First-principles data

Fe2Pt3Mn3 intermetallic (P4mm); DFT (PBEsol) (remark: doubtful); N(E) within ~0.2 eV of EF 1.082 states/eV per atom; spin polarization around the Fermi energy -11.64 %; largest local spin magnetic moment μ_spin 2.618 μ_B